Simulation summary

We ran DFT-PBE on trigonal Hg2SeTe in P3m1 (at the lattice parameters of Cd2SeTe) (remark: without LO-TO splitting) and found that its highest phonon wavenumber at q = 0 (without LO–TO splitting) is 154 cm⁻¹.